First-principles data

[PBEsol (partly with r2SCAN force constants) + T-matrix and Boltzmann transport] 4H-SiC, point defect La_C, 4H structure, off-center La_C(h) with charge -1 at 1 × 10²⁰ cm⁻³, phonon scattering by carriers excluded, direction-averaged (remark: the same calculation in r2SCAN missed its lab check on dopants that give free carriers; the defect's scattering is probably a little low; from a small supercell, whose images affect the defect strongly): phonon thermal conductivity degradation (T = 300 K) = 76 %, defect contribution to the thermal resistivity at 300 K = 7.3 m K/kW